Task: estimate the r2SCAN result for tetragonal MgInAl₂ in P4mm, tetragonal.
Answer: plasma energy ħω_p 9.84 eV, root mean square (RMS) electron velocity on the Fermi surface 13.7 ×10⁵ m/s, λ × ρ0 7.24 ×10⁻¹⁶ Ω m², minimum unscreened plasma frequency 8.53 eV, largest intraband plasma frequency 10.44 eV and ρλ along the most favorable axis 6.55 ×10⁻¹⁶ Ω m²

Q: What does r2SCAN give for rhombohedral Ni₆Ga₈Si in R3̄, rhombohedral?
A: The electronic density of states at the Fermi level N(EF) is 0.23 per eV per atom.

Task: estimate the r2SCAN result for La2Al3 in Cmce.
Answer: average net Bader charge per La atom 1.16 e and average net Bader charge per Al atom -0.77 e

Q: What does r2SCAN give for tetragonal SrCa₂Pd₂ in P4/mbm, tetragonal?
A: The V/N is 26.8 A^3/atom.

Q: What does r2SCAN give for tetragonal Hf₃Pd₄Sb₄ in I4̄2m, tetragonal?
A: The splitting of the top two valence bands is 0.00 eV.

Q: What does r2SCAN give for VGa in P21/m?
A: The ρλ figure of merit along the worst transport axis is 126 ×10⁻¹⁶ Ω m².

Q: What does r2SCAN give for monoclinic Ba₅Zn₂(BO₃)₄F₂ in C2/c, monoclinic?
A: The density-of-states mass of conduction electrons is 0.60 m_0, the Nc at 300 K is 1.2e+19 per cm³, the splitting between the lowest and second-lowest conduction bands is 0.69 eV, the hole mass is 25 m_0, the density of states effective mass of holes is 11 m_0 and the 300 K effective density of valence-band states NV is 9.5e+20 per cm³.

Q: What does r2SCAN+rVV10 give for monoclinic Rb₂HgUCl₆ in P2₁/m, monoclinic?
A: The average net Bader charge per Rb atom is 0.88 e, the average net Bader charge per Hg atom is 0.02 e, the average net Bader charge per U atom is 2.37 e and the average net Bader charge per Cl atom is -0.69 e.